* B19 CuNiTi2 (space group Pmm2): r²SCAN transport spin polarization (negative if minority spins dominate) 44 %, minimum plasma frequency over all directions 2.57 eV, intraband plasma frequency maximised over crystal directions 4.27 eV, average resistivity–mean free path product 14.0 10⁻¹⁶ Ω m², minimum ρλ over the transport axes 8.8 10⁻¹⁶ Ω m², ρλ along the worst axis 21.4 10⁻¹⁶ Ω m²
* β-AlCuAu2: r²SCAN transport spin polarization (negative if minority spins dominate) 0.0 %, minimum plasma frequency over all directions 9.00 eV, intraband plasma frequency maximised over crystal directions 9.00 eV, ρ × λ 8.4 10⁻¹⁶ Ω m², minimum ρλ over the transport axes 8.4 10⁻¹⁶ Ω m², ρλ along the worst axis 8.4 10⁻¹⁶ Ω m²
* RaBa (space group Pm-3m): r²SCAN transport spin polarization (negative if minority spins dominate) 0.0 %
* Rh3Y5 (space group P63/mcm): r²SCAN transport spin polarization (negative if minority spins dominate) 0.0 %, minimum plasma frequency over all directions 2.13 eV, intraband plasma frequency maximised over crystal directions 2.76 eV, ρ × λ 23.0 10⁻¹⁶ Ω m², minimum ρλ over the transport axes 16.0 10⁻¹⁶ Ω m², ρλ along the worst axis 29.6 10⁻¹⁶ Ω m²
* PdPtAs4 (space group P21/c): r²SCAN+rVV10 transport spin polarization (negative if minority spins dominate) 0.0 %, Fermi velocity v_F 4.26 10⁵ m/s, minimum plasma frequency over all directions 0.89 eV, ρ × λ 274.2 10⁻¹⁶ Ω m², minimum ρλ over the transport axes 264.2 10⁻¹⁶ Ω m², ρλ along the worst axis 293.7 10⁻¹⁶ Ω m²
* Na13Sn3Se2 (space group I4/mmm): r²SCAN transport spin polarization (negative if minority spins dominate) 1 %, minimum plasma frequency over all directions 0.24 eV, intraband plasma frequency maximised over crystal directions 4.35 eV, ρ × λ 30.0 10⁻¹⁶ Ω m², minimum ρλ over the transport axes 20.1 10⁻¹⁶ Ω m², rms Fermi velocity 6.68 10⁵ m/s
* Zn3La4Sb8 (space group P-42m): r²SCAN+rVV10 transport spin polarization (negative if minority spins dominate) 0.0 %, rms Fermi velocity 9.35 10⁵ m/s, minimum plasma frequency over all directions 1.52 eV, ρ × λ 27.9 10⁻¹⁶ Ω m², minimum ρλ over the transport axes 19.9 10⁻¹⁶ Ω m², ρλ along the worst axis 143.5 10⁻¹⁶ Ω m²
* ZrTiNi2P2 (space group P21/m): r²SCAN transport spin polarization (negative if minority spins dominate) 0.0 %, minimum plasma frequency over all directions 1.79 eV, intraband plasma frequency maximised over crystal directions 2.58 eV, ρ × λ 23.4 10⁻¹⁶ Ω m², minimum ρλ over the transport axes 17.4 10⁻¹⁶ Ω m², ρλ along the worst axis 34.9 10⁻¹⁶ Ω m²
* ZrLu2Sb2 (space group P4/nmm): r²SCAN+rVV10 transport spin polarization (negative if minority spins dominate) 0.0 %, rms Fermi velocity 3.69 10⁵ m/s, minimum plasma frequency over all directions 0.52 eV, ρ × λ 30.3 10⁻¹⁶ Ω m², minimum ρλ over the transport axes 20.6 10⁻¹⁶ Ω m², ρλ along the worst axis 635.5 10⁻¹⁶ Ω m²
* Th3LaC8 (space group C2): r²SCAN+rVV10 transport spin polarization (negative if minority spins dominate) 0.0 %, rms Fermi velocity 6.53 10⁵ m/s, minimum plasma frequency over all directions 2.69 eV, ρ × λ 15.1 10⁻¹⁶ Ω m², minimum ρλ over the transport axes 11.3 10⁻¹⁶ Ω m², ρλ along the worst axis 44.2 10⁻¹⁶ Ω m²
* LuIrC (space group P4/mmm): r²SCAN+rVV10 transport spin polarization (negative if minority spins dominate) 0.0 %, rms Fermi velocity 8.35 10⁵ m/s, minimum plasma frequency over all directions 4.21 eV, ρ × λ 9.3 10⁻¹⁶ Ω m², minimum ρλ over the transport axes 4.4 10⁻¹⁶ Ω m², ρλ along the worst axis 21.1 10⁻¹⁶ Ω m²
* AlGaRu (space group I4mm): r²SCAN transport spin polarization (negative if minority spins dominate) 0.0 %, minimum plasma frequency over all directions 0.73 eV, intraband plasma frequency maximised over crystal directions 0.96 eV, ρ × λ 238.6 10⁻¹⁶ Ω m², minimum ρλ over the transport axes 185.0 10⁻¹⁶ Ω m², ρλ along the worst axis 279.1 10⁻¹⁶ Ω m²
* SnTiHf (space group P63/mmc): r²SCAN transport spin polarization (negative if minority spins dominate) 0.0 %, minimum plasma frequency over all directions 1.08 eV, intraband plasma frequency maximised over crystal directions 1.40 eV, ρ × λ 95.0 10⁻¹⁶ Ω m², minimum ρλ over the transport axes 72.6 10⁻¹⁶ Ω m², ρλ along the worst axis 112.4 10⁻¹⁶ Ω m²
* BaIr (space group P63/mmc): r²SCAN+rVV10 transport spin polarization (negative if minority spins dominate) 0.0 %, rms Fermi velocity 7.97 10⁵ m/s, minimum plasma frequency over all directions 1.85 eV, ρ × λ 18.5 10⁻¹⁶ Ω m², minimum ρλ over the transport axes 7.5 10⁻¹⁶ Ω m², ρλ along the worst axis 67.6 10⁻¹⁶ Ω m²
* Pb5TaHfTe (space group P4/nmm): PBEsol transport spin polarization (negative if minority spins dominate) 0.0 %, plasma frequency spread Δω_p (max − min) 3.71 eV
* Ni4Ti2P3 (space group Amm2): PBEsol transport spin polarization (negative if minority spins dominate) 0.0 %